Compound	Case	Theory	Remark	Internal electric field along the film normal (positive along the polarization) [MV/cm]
wurtzite Al0.67Sc0.33N(0001) film sandwiched between Ti-terminated TiN(111) electrodes under short-circuit conditions	8 cation planes thick, ordered alloy with zigzag chains of the rarer cation, rock-salt TiN strained to fit the film, abrupt single-domain model, with Ta in place of the metal of the electrode's first plane at its top interface, polarized toward the top interface	TASK on r2SCAN+rVV10 geometries	not checked against measurements; the electrode is strained by up to 5.6%	5.5
ferroelectric Pca2_1 ZrO2(001) film sandwiched between B-terminated ZrB2(0001) electrodes under short-circuit conditions	8 cation planes thick, AlB2-type ZrB2 strained to fit the film, abrupt single-domain model, polarization counted from cubic fluorite	TASK on r2SCAN+rVV10 geometries	not checked against measurements	3.0